Calculated properties

crystal	symmetry	system	functional	magnetic moment per atom [μB per atom]
Co₂Pt₂NiAl₅	Amm2	uniaxial strain ∥ [010]: +2.4%	r2SCAN	0.2
HoSH	P-6m2	in the HoSeH lattice	BEEF-vdW	1.3
La₂CuN₃	Immm	-	r2SCAN	0.1
Pd₂Fe₃Co₂	Imm2	-	PBEsol	1.8
Zr4MnPdP2	Pm	-	r2SCAN	0.3
CdCr₂VO₆	R3	uniaxial strain ∥ [11-20]: +1%	PBEsol	0.7
Pt₇Co	I4/mmm	in the Rh₇Co lattice	r2SCAN	0.0
EuCu₂Al	R-3m	-	WC	1.8
VSn₂PtS₈	P2/m	uniaxial strain ∥ [100]: -2.4%	r²SCAN+rVV10	0.1
MnNi₅Ga₄	P4/mmm	external pressure of 20 GPa	r2SCAN	0.5
Co₃Ni	P-6m2	under biaxial strain of -0.5% in the (0001) plane	WC	1.4
V₃HfSSe₇	Cm	-	r²SCAN+rVV10	0.3